DFT results

Q: What does B2GP-PLYP-D3(BJ)//ωB97X-D3(BJ) give for the gas-phase dissociative electron attachment e⁻ + Zn(NHtBu) → Zn + NHtBu⁻ (remark: not checked against measurements)?
A: The thermochemical threshold energy at 0 K is 0.09 eV.

Q: What does transition-state theory on optB88-vdW//r2SCAN+rVV10 give for the reaction WCl5 → WCl4* + Cl* at a full inhibitor layer of acetylacetone (enol) (bound by Hacac → C5H7O2* + ½ H2; 3.4 per nm²), less one molecule per cell, on bare (100) face of TiN (1.78 nm² cell, gas at 10 Pa) (remark: not checked against measurements; from a constrained structure, not a true saddle; its electronic state is in doubt; with estimated vibrations)?
A: The log10 of the reverse rate constant in s⁻¹ (400 °C) is 2.9.

Task: estimate the r2SCAN+rVV10 result for Y-doped rutile TiO2 with 2 Y replacing Ti and 1 O vacancy per 8 formula units (lowest arrangement found, (001) film at +2% biaxial strain, space group Imm2) (remark: not checked against measurements).
Answer: strain energy relative to the stress-free cell 21.4 meV per formula unit and mean in-plane stress (positive if tensile) 4.7 GPa

Task: estimate the LAK on r2SCAN geometries result for an In atom (neighbours O at 2.08, 2.28, 2.31, 2.38 and 2.47 Å; nearest metal Zn at 2.92 Å; 2.24 Å from the defect) with the most spin in its sphere at an O vacancy holding two H (charge +1; as one H on metal and a hydroxyl; the missing O was bonded to 1 In and 2 Ga; nearest metals Ga at 2.0 Å, Ga at 2.2 Å, In at 2.3 Å, Zn at 2.9 Å and Zn at 3.0 Å) in amorphous InGaZnO4 (a-InGaZnO4) (remark: not checked against measurements; a learned potential made the glass; it may ionize in a larger cell; the isotropic part lacks core polarization; this form is never the stable one in HSE06).
Answer: isotropic ¹¹⁵In hyperfine coupling 6298 MHz, principal ¹¹⁵In hyperfine value (smallest in size) 6228 MHz, principal ¹¹⁵In hyperfine value (middle in size) 6230 MHz and principal ¹¹⁵In hyperfine value (largest in size) 6435 MHz

Task: estimate the r2SCAN + SOC result for Ni2ScSi2 in I4/mmm (remark: not checked against measurements).
Answer: ballistic conductance per area (across the (001) plane) 0.978 ×10¹⁵ S/m², ballistic conductance per area (across the (100) plane) 0.728 ×10¹⁵ S/m², ballistic conductance per area (across the (110) plane) 0.690 ×10¹⁵ S/m², ballistic conductance per area (across the (101) plane) 0.776 ×10¹⁵ S/m², ballistic conductance per area (across the (111) plane) 0.719 ×10¹⁵ S/m² and ballistic conductance per area (mean over all planes) 0.820 ×10¹⁵ S/m²

Q: What does r2SCAN+rVV10 give for a Ga atom (in C4H10Ga; bonded to 2 C, and to 2 O of the surface) of the adsorbed product of the step O-H* + GaEt3 → O-GaEt2* + C2H6 on α-Al2O3 (0001) (hydroxylated, bridging OH: 15.3 nm⁻²) (coverage 0.73 per nm²) (remark: the product may have lower forms)?
A: The bond length Ga-C is 1.99 Å, the shortest bond length Ga-O (to the surface) is 1.85 Å, the longest bond length Ga-O (to the surface) is 2.11 Å and the height above the adsorbate-free surface's top heavy atom is 1.6 Å.

Q: What does ωB97X-D3(BJ) give for gaseous PH2(CF3) (name: (trifluoromethyl)phosphine)?
A: The Hirshfeld charge on the P atom is 0.09 e, the Hirshfeld charge on each H atom is 0.01 e and the Hirshfeld charge on the trifluoromethyl ligand is -0.11 e.

Task: estimate the r2SCAN+rVV10 result for F/W(110) with 14.2 F atoms nm⁻² adsorbed on the originally clean surface (0.85 nm² cell) (remark: from a provisional projection).
Answer: mean ICOHP of the intact back bonds to W before the modification (surface W bonded to 2 F of the added atoms) -2.60 eV and mean ICOHP of the intact back bonds to W after the modification (surface W bonded to 2 F of the added atoms) -2.46 eV

Task: estimate the RPBE ΔSCF on r2SCAN+rVV10 geometries result for a B atom (in B2H5; bonded to 3 H and B, and to Ni and Al of the surface) of reacted B2H6 (split into B2H5 (on Al and Ni) and H (on Ni)) on bare (110) face of NiAl (coverage 1.08 per nm²) (remark: its lab check passed, but had no case like this; other products may be lower).
Answer: core-level B 1s binding energy (from the Fermi level, calibrated to one measured line) 189.13 eV

Task: estimate the rev-vdW-DF2//r2SCAN+rVV10 result for ZnMe2 adsorbed on bare anatase TiO2(101) (coverage 0.86 per nm², intact) (remark: not checked against measurements).
Answer: adsorption energy (negative if bound) -0.53 eV

Task: estimate the B2GP-PLYP-D3(BJ)//ωB97X-D3(BJ) result for the gas-phase ion-pair formation e⁻ + OEt → MeCHO⁺ + H⁻ + e⁻ (parent molecule: ethoxyl radical) (remark: not checked against measurements; a structure keeps a stray imaginary mode).
Answer: thermochemical threshold energy at 0 K 10.28 eV

Task: estimate the G0W0 from r2SCAN + r2SCAN+rVV10 relaxation energies result for the C_i defect in 2H-molybdenum diselenide (remark: a lower state may be missing; not converged with the cell's size; not checked against measurements).
Answer: transition level above valence band (0/-1) 0.77 eV

Q: What does DFT (PBEsol) give for Ru at the Σ5 (001) twist grain boundary in bcc Mo (one solute atom per 0.99 nm²) (remark: only its sign in r2SCAN was checked against measurements)?
A: The Rice-Wang change in the work of separation per solute atom (negative if embrittling) (solute left where the cleavage finds it) is 0.38 eV.

Task: estimate the ωB97X-D3(BJ) result for the homogeneous gas reaction in which TiBr4 and AlH3 swap ligands to yield TiHBr3 and AlH2Br.
Answer: Ti-Br distance (reacting bond in the first reactant) 2.30 Å, Ti-Br Mayer bond order (reacting bond in the first reactant) 1.24, Hirshfeld charge on the Ti in the first reactant 0.30 e, Al-H distance (reacting bond in the second reactant) 1.59 Å, Al-H Mayer bond order (reacting bond in the second reactant) 0.95 and Hirshfeld charge on the Al in the second reactant 0.49 e

Q: What does ωB97M-V/SMD//B3LYP-D4 give for the aqueous cleavage of the B-N bond of B(OH)2-NHB(NH2)2 (a cluster model of boron nitride) by H3PO4 (3 further explicit waters, etchant at 1 mol/L, associative path) (remark: this method missed its lab check)?
A: The electronic energy of the reactant complex relative to the separated reactants is -74.0 kJ/mol, the electronic energy of the first transition state relative to the separated reactants (B-O forms) is -41.9 kJ/mol, the electronic energy of the first intermediate relative to the separated reactants (adduct) is -57.1 kJ/mol, the electronic energy of the second transition state relative to the separated reactants (H transfer) is -38.0 kJ/mol, the electronic energy of the second intermediate relative to the separated reactants (adduct) is -76.6 kJ/mol and the electronic energy of the third transition state relative to the separated reactants (B-N breaks) is -58.8 kJ/mol.

Q: What does HISS give for a peroxide defect formed by hole self-trapping (charge state +2) in amorphous In-Ga-Zn-O (In:Ga:Zn = 1:4:1) (on atoms within a few Å of an O site at the top of the valence band, originally bonded to Ga at 1.80 Å, In at 2.07 Å, Zn at 2.09 Å) (remark: a learned potential made the glass; not checked against measurements, and a related check on crystals missed; one site in one model; includes a lasting rearrangement of the glass)?
A: The transition level below conduction band (+2/0) is 2.45 eV and the transition level above valence band (+2/0) is 1.49 eV.

Q: What does ωB97M-V//ωB97X-D3(BJ) give for the gas-phase dissociative ionization e⁻ + Ir(NMe2) → Ir⁺ + NMe2 + 2 e⁻ (remark: not checked against measurements; a ground state's spin is unsure)?
A: The thermochemical threshold energy at 0 K is 11.60 eV.

Task: estimate the PBE0-D3(BJ) result for gaseous [Al(NEt2)3]2.
Answer: dipole moment 0.43 D, HOMO energy -5.50 eV, calculated HOMO-LUMO gap 5.24 eV, zero-point energy 2211.8 kJ/mol, standard entropy at 298 K 1017 J/(mol K) and harmonic wavenumber of the strongest infrared band 1057 cm-1

Task: estimate the PBE0-D3(BJ) result for the gas-phase reaction Sb(OtBu)3 → Sb(OH)(OtBu)2 + Me2C=CH2 (remark: not checked against measurements).
Answer: activation enthalpy at 298 K (one step) 217.7 kJ/mol and activation entropy at 298 K and 1 bar (one step) 15 J/(mol K)

Q: What does DD-RSH-CAM give for H on O's site in Dy2O3 in Ia-3?
A: The distance from the H atom to its nearest neighbour, Dy (charge +1) is 2.32 Å, the displacement of the H atom from the lattice site (charge +1) is 0.03 Å, the distance from the H atom to its nearest neighbour, Dy (charge -1) is 2.29 Å and the displacement of the H atom from the lattice site (charge -1) is 2.32 Å.

Task: estimate the r2SCAN+rVV10 result for the band of the Hf-Cl stretch of Cl bonded to Hf (mixed with the skeletal bend at Hf bonded to three Cl and three O; skeletal bend at Hf bonded to Cl and six O; one mode per cell) at the reacting site before the step O-H* + O-HfCl3* → (O)2HfCl2* + HCl (earlier: HfCl4 binds at O-H and loses Cl as HCl) on hydroxylated m-HfO2(-111) surface (OH coverage: 2.3 nm⁻² terminal, 2.3 nm⁻² bridging) (1.3 nm² cell).
Answer: mean length of the stretching bonds 2.350 Å and Cartesian force constant between the bond's two atoms (along the bond) 12.4 eV/Å²

Task: estimate the ωB97M-V/SMD//B3LYP-D4 result for aqueous-phase Si–N bond cleavage by H2O in the silicon nitride model cluster SiH(OH)2-NHSiH3 (3 further explicit waters, in pure water, direct path with no adduct) (remark: this method missed its lab check; ωB97M-V's Si-N barriers are far below those from measured etch rates).
Answer: Gibbs energy barrier at 25 °C (largest rise from the reactants or any minimum reached first) 82.6 kJ/mol and log10 of the Eyring rate per bond in s⁻¹ (25 °C, in pure water) -1.7

Task: estimate the HSE06-D3(BJ)//r2SCAN+rVV10 result for the etch step (*Si)(*SiH)2SiH + HF(g) + NH3(g) → (*Si)(*SiH)2SiF + H2(g) + NH3(g) (HF replacing H, with NH3 as the proton's relay) on Si(110), with one H on each top Si atom (1.25 nm² cell) (remark: its k-points omit Γ, so the gap may be too wide).
Answer: lowest unoccupied level of the slab (after the step, with any gaseous product gone, relative to vacuum) -3.18 eV

Task: estimate the B2GP-PLYP-D3(BJ)//ωB97X-D3(BJ) result for dissociative ionization of gaseous Rh(CO)2 to Rh(CO)⁺ + CO + 2e⁻ by electron impact (remark: not checked against measurements).
Answer: thermochemical threshold energy at 0 K 9.58 eV

Q: What does RPBE//rev-vdW-DF2 give for AlH3(N(CH3)3) adsorbed on Al-terminated θ-CuAl2(001) precovered with 1.1 acac per nm² (1.83 nm² cell, acac: acetylacetonate) (remark: the same calculation in rev-vdW-DF2 missed its lab check on clean surfaces)?
A: The adsorption energy (negative if bound) is -0.78 eV.

Task: estimate the LAK ΔSCF on r2SCAN geometries result for an O atom (neighbours Ga at 1.89 Å (which has 3 O), Zn at 1.98 Å (4 O), Zn at 2.06 Å (5 O), Zn at 2.08 Å (5 O); 2.72 Å from the defect) at an O vacancy (charge 0; the missing O was bonded to 3 Ga; nearest metals Ga at 1.4 Å, Ga at 1.6 Å, Ga at 3.3 Å, Zn at 3.3 Å and Zn at 3.3 Å) in non-crystalline In–Ga–Zn oxide with [In]:[Ga]:[Zn] = 1:3:2 (remark: not checked against measurements; a learned potential made the glass).
Answer: core-level O 1s binding-energy shift (relative to its element's mean in the defect-free film) -0.49 eV

Task: estimate the r2SCAN+rVV10//rev-vdW-DF2 result for SiClOCH3* → SiOCH3* + Cl* on the Si-terminated TaSi2(10-12) surface (remark: not checked against measurements).
Answer: reaction energy (each species adsorbed separately) -0.51 eV

Task: estimate the HSE06-D3(BJ)//r2SCAN+rVV10 result for the reaction PH2C(CH3)3(g) → PHC(CH3)3* + H* (dissociative adsorption) at two bonded surface atoms (bare Ge and bare Ge) on Ge(110) surface with its remaining dangling bonds terminated by H (1.36 nm² cell) (remark: r2SCAN+rVV10 missed its lab check on barriers).
Answer: activation barrier (from the adsorbed state) 1.12 eV, transition-state energy (relative to the separated reactants) -0.45 eV and reverse barrier 1.12 eV

Task: estimate the PBE0-D3(BJ)//ωB97X-D3(BJ) result for the entrance-channel complex of the gas-phase RhCl(CO)2 + HI → RhI(CO)2 + HCl protolysis (singlet) (remark: not checked against measurements).
Answer: enthalpy at 298 K relative to the separated reactants -77.3 kJ/mol

Task: estimate the ωB97M-V//ωB97X-D3(BJ) result for the gas-phase dissociative electron attachment e⁻ + AlMe2(iPr) → AlMe(iPr) + CH3⁻ (remark: not checked against measurements).
Answer: thermochemical threshold energy at 0 K 3.57 eV

Task: estimate the HSE06 + Boltzmann transport with a constant mean free path result for shandite-type Pb2Rh3Se2 (r2SCAN structure) (remark: the same calculation in r2SCAN missed its lab check; the mean Hall coefficient's sign depends on the scattering that is assumed).
Answer: apparent carrier density from the size of the mean Hall coefficient at 295 K 1.37 ×10²² cm⁻³ and Hall mobility at 295 K per nm of mean free path 1.50 cm²/(V s)

Task: estimate the r2SCAN+rVV10 result for an O atom (bonded to Mo, and to Zr of the surface) of intact adsorbed MoO2Cl2 on hydroxylated monoclinic ZrO2(-111) surface (4.5 bridging OH/nm²) (coverage 0.75 per nm²) (remark: a bond of the surface opens).
Answer: bond length O-Mo 1.75 Å, bond length O-Zr (to the surface) 2.24 Å and height above the adsorbate-free surface's top heavy atom 0.4 Å